First-principles data

According to r2SCAN+rVV10 with HSE06 band edges, FeP₂(010) deposited on TaON(100) has a valence band lineup (FeP₂ measured from TaON) of 0.931 eV and a conduction band lineup (FeP₂ measured from TaON) of -0.532 eV.

According to r2SCAN+rVV10 with HSE06 band edges, GaF₃(011̄2) deposited on AlF₃(011̄2) has a valence band lineup (GaF₃ measured from AlF₃) of -0.289 eV and a conduction band lineup (GaF₃ measured from AlF₃) of -3.27 eV.

At the r2SCAN+rVV10 with HSE06 band edges level, Pnnm CaCl2(010) on Cm B4C(010), fit 2 shows a valence band lineup (CaCl₂ measured from B₄C) of -2.37 eV and a conduction band lineup (CaCl₂ measured from B₄C) of 0.894 eV.

At the r2SCAN+rVV10 with HSE06 band edges level, BaO₂(001) deposited on InP(100) shows a valence band lineup (BaO₂ measured from InP) of -1.34 eV and a conduction band lineup (BaO₂ measured from InP) of 1.14 eV.

According to r2SCAN+rVV10 with HSE06 band edges, Cs₂PtC₂(101̄0) deposited on MnTe(101̄2) has a valence band lineup (Cs₂PtC₂ measured from MnTe) of 0.987 eV and a conduction band lineup (Cs₂PtC₂ measured from MnTe) of 1.44 eV.

According to r2SCAN+rVV10 with HSE06 band edges, Fm-3m NaBr(100) on F-43m InP(100) has a valence band lineup (NaBr measured from InP) of -2.77 eV and a conduction band lineup (NaBr measured from InP) of 1.18 eV.

According to r2SCAN+rVV10 with HSE06 band edges, t-HfO₂(100) deposited on AlGaAs₂(100) [zincblende (110)], coincidence cell 2 has a valence band lineup (HfO₂ measured from AlGaAs₂) of -4.18 eV and a conduction band lineup (HfO₂ measured from AlGaAs₂) of 0.371 eV.

At the r2SCAN+rVV10 with HSE06 band edges level, RbBr(100) deposited on MoSe₂(0001) shows a valence band lineup (RbBr measured from MoSe₂) of -1.19 eV and a conduction band lineup (RbBr measured from MoSe₂) of 2.77 eV.